Simulation summary

We ran PBE0 on double perovskite TaLuBa₂O₆ and found that its magnetic moment per atom is 0.00 μB per atom.